Computed values

We ran RPBE//rev-vdW-DF2 on the surface reaction CH3CO_ads → CH3C_ads + O_ads on single-crystal Rh(100) and found that its forward barrier Ea,fwd, referenced to the adsorbed reactant is 0.95 eV.
We ran RPBE//rev-vdW-DF2 on the decomposition of CH3CH(CH3)OH* to CH3CH(CH2)OH* + H* over Ir(111) in the presence of coadsorbed cyclopentadienyl (Cp) at 1.9 nm⁻² (1.61 nm² cell) (remark: the layer has a lower arrangement that the search missed; the reactant is unbound in this method, so this means little) and found that its forward barrier Ea,fwd, referenced to the adsorbed reactant is 1.15 eV.